Computed values

compound & symmetry & system & theory & remark & calculated energy band gap [eV] & lab value \\
\hline
GeSe$_{2}$(1 0 0) & Fdd2 & t$_{film}$ = 12.7 Å & revTPSS & - & 1.3 & bulk GeSe2 (amorphous): optical gap = 2.2 eV (optical absorption) \\
rhombohedral Bi(11$\bar{2}$0) & R$\bar{3}$m & t$_{film}$ = 6.8 Å & DFT-PBEsol & doubtful: the gap is so narrow that the bands may be crossed or inverted & 0.1 & bulk Bi (R-3m): smallest direct gap = 0.01 eV (semimetal, gap at L point, approximate) \\
hafnium zirconium titanium oxide Hf$_{2}$ZrTiO$_{8}$ & P2 & - & revTPSS & - & 3.1 & - \\
LaYTaNbO$_{8}$ & C2 & - & DFT-PBEsol & - & 3.7 & - \\
B20 RhSi(0 0 1) & - & t$_{film}$ = 9.4 Å & DFT-HSE06 & - & 0.0 & - \\
yttrium chloride YCl & R$\bar{3}$m & 2D form, 2 layers thick & vdW-DF-cx & - & 0.0 & - \\
HfTaO4 & P4/mmm & - & DFT-r2SCAN & - & 0.0 & - \\
NbSSe & P$\bar{3}$m1 & 2D form, 4 layers thick & optB88-vdW & - & 0.0 & - \\
barium silver tin sulfide BaAg$_{2}$SnS$_{4}$ & I222 & - & HSEsol & - & 1.3 & band gap = 1.77 eV (orthorhombic, single crystal) \\
HfTiB2 & Pmn21 & (100) surface, 4.7 Å film & DFT-PBE & - & 0.0 & - \\
cubic CaF$_{2}$(1 1 1) & - & t$_{film}$ = 12.5 Å & DFT-PBE & - & 6.8 & bulk CaF2 (Fm-3m): band gap = 12.6 eV \\
Sn$_{8}$Se$_{3}$S$_{5}$ & Cm & - & DFT-r2SCAN & - & 0.9 & - \\